Sn(OMe)4 adsorbed on bare Cu(111), coverage 1.14 per nm², intact by rev-vdW-DF2 (remark: partly dissociated, with a bond stretched by over 18%) -> shortest bond from adsorbate Sn to surface Cu 2.50 Å